the reaction Rh(acac)(CO)* → Rh(CO)* + acac* on Si-terminated MnP-type RhSi(011) (axes b < a < c) (acac: acetylacetonate) was studied in rev-vdW-DF2, where its Rh-O distance in the transition state (breaking bond) equals 3.41 Å, its magnitude of the transition state's imaginary frequency (rigid slab) equals 33 cm-1, its net Bader charge on the adsorbate in the transition state equals -1.23 e and its zero-point correction to the forward barrier equals -0.04 eV. Within RPBE on rescaled rev-vdW-DF2 geometries, As in place of one Si atom 2.7 Å below the Si-terminated hexagonal MoSi2(10-11) surface (remark: the same calculation in rev-vdW-DF2 missed its lab check on pure metals) is found to have a substitution energy (As taken from gaseous AsH3 minus 3/2 H2, Si returned to solid Si) of 0.48 eV and a segregation energy (from the like site 4.5 Å deep, negative if this site is favored) of -0.12 eV. Within HSE06 hybrid DFT, interstitial Ge in diamond-cubic Ge (Fd-3m) (at the measured lattice, charge +1, spin 1/2, about Cs symmetry, nucleus: Ge with 5 Ge at 2.41 to 2.82 Å, 5.13 Å from the atom with the most spin) (remark: this charge is never the stable one) is found to have a net spin on the atom (in its Voronoi cell) of 0.041 electrons, a net s spin on the atom (in its PAW sphere) of 0.005 electrons, a net p spin on the atom (in its PAW sphere) of 0.015 electrons and a net d spin on the atom (in its PAW sphere) of 0.003 electrons. La2Rh2Cd (P4/mbm) (r2SCAN structure) was studied in HSE06 + Boltzmann transport with a constant mean free path (remark: not checked against measurements), where its transverse orbital magnetoresistance Δρ/ρ (averaged over three axes, with field times mean free path at 100 T nm) equals 2.3 %, its transverse orbital magnetoresistance Δρ/ρ (averaged over three axes, with field times mean free path at 1000 T nm) equals 45 %, its longitudinal orbital magnetoresistance Δρ/ρ (averaged over three axes, with field times mean free path at 100 T nm) equals 0.97 % and its longitudinal orbital magnetoresistance Δρ/ρ (averaged over three axes, with field times mean free path at 1000 T nm) equals 20 %.